DFT results

Compound & Symmetry & Case & Functional & Conduction-band effective mass [mₑ] \\
\hline
In3GaAl2N6 & P3m1 & - & optB88-vdW & 0.10 \\
Li₂TaNbO₆ & R-3 & +1.6% biaxial strain in the (0001) plane & TPSS & 0.61 \\